DFT results

formula & system & theory & remark & result \\
\hline
amorphous Al2O3 bearing 7.2 OH groups per square nanometer & B atom (bonded to 3 H, and to O of the surface) of intact adsorbed BH3, adsorption density 0.90 nm⁻² & HSE06 ΔSCF on r2SCAN+rVV10 geometries & its lab check passed, but had no case like this; one small patch, and a learned potential made the glass; the surface is metastable, as it has a lower form; a bond of the surface opens & BE(B 1s) relative to E_vac of the surface prior to adsorption (single-line experimental calibration) 193.72 eV \\
NH2- and NH-covered beta-phase Si3N4(0001) (6.0 and 6.0 per nm², respectively) & B atom (bonded to 3 Cl, and to N of the surface) of intact adsorbed BCl3, adsorption density 0.67 nm⁻² & HSE06 ΔSCF on r2SCAN+rVV10 geometries & its lab check passed, but had no case like this & BE(B 1s) relative to E_vac of the surface prior to adsorption (single-line experimental calibration) 196.46 eV \\
4H-SiC(0001):OH (all top Si atoms singly terminated) & B atom (bonded to 3 F, and to O of the surface) of intact adsorbed BF3, adsorption density 1.02 nm⁻² & HSE06 ΔSCF on r2SCAN+rVV10 geometries & its lab check passed, but had no case like this; an idealized termination & BE(B 1s) relative to E_vac of the surface prior to adsorption (single-line experimental calibration) 199.32 eV \\
amorphous SiO2 bearing 4.1 OH groups per square nanometer & B atom (in BF2; bonded to 2 F, and to O of the surface) of reacted BF3 (split into BF2 (on O) and F (on Si)), adsorption density 0.69 nm⁻² & PBEsol ΔSCF on r2SCAN+rVV10 geometries & its lab check passed, but had no case like this; one small patch, and a learned potential made the glass; the surface is metastable, as it has a lower form; other products may be lower & BE(B 1s) relative to E_vac of the surface prior to adsorption (single-line experimental calibration) 200.46 eV \\
bare Ir(111) & B atom (in BCl2; bonded to 2 Cl, and to 2 Ir of the surface) of the adsorbed product of the step BCl3 → BCl2* + Cl*, coverage 0.98 per nm² & RPBE ΔSCF on r2SCAN+rVV10 geometries & its lab check passed, but had no case like this; the product may have lower forms & binding energy Eb of the boron 1s level with respect to the Fermi energy after calibration to one experimental line 190.23 eV \\
RuAl(110) (clean surface) & B atom (bonded to 4 H and B, and to Ru of the surface) of intact adsorbed B2H6, adsorption density 1.00 nm⁻² & RPBE ΔSCF on r2SCAN+rVV10 geometries & its lab check passed, but had no case like this; at best metastable, as a reacted form is lower & binding energy Eb of the boron 1s level with respect to the Fermi energy after calibration to one experimental line 190.16 eV \\
Si(100)-(2×1), with one OH and one H on each dimer, and every OH on the same side of the row & B atom (in BCl2; bonded to 2 Cl, and to O of the surface) of reacted BCl3 (split into BCl2HO (with OH from the slab, with no bond to the surface) and Cl (on Si)), coverage 0.85 per nm² & r2SCAN ΔSCF on r2SCAN+rVV10 geometries & its lab check passed, but had no case like this; other products may be lower & BE(B 1s) relative to E_vac of the surface prior to adsorption (single-line experimental calibration) 197.49 eV \\
clean Co(0001) & B atom (in BCl; bonded to Cl, and to 3 Co of the surface) of reacted BCl3 (split into BCl (on Co) and 2 × Cl (on Co)), adsorption density 1.19 nm⁻² & RPBE ΔSCF on r2SCAN+rVV10 geometries & its lab check passed, but had no case like this; other products may be lower & binding energy Eb of the boron 1s level with respect to the Fermi energy after calibration to one experimental line 189.36 eV \\